Computed values

- Mn6PbGe (P4/mmm, No. 123): revPBE (remark: not the ground state) magnetization M 1.8 Bohr magnetons per atom
- HfMoTiO6 (P3m1): DFT-PBEsol magnetization M 0.2 Bohr magnetons per atom
- CuTiF6 (P-1): HSEsol magnetization M 0.1 Bohr magnetons per atom
- L12 Pd3Fe (Pm-3m, No. 221), +2.4% biaxial strain in (001), no Poisson relaxation: DFT-PBE magnetization M 1.1 Bohr magnetons per atom; vs experiment: unstrained Pd3Fe (Cu3Au type, Pm-3m): saturation moment per atom = 1 μB (approximate value)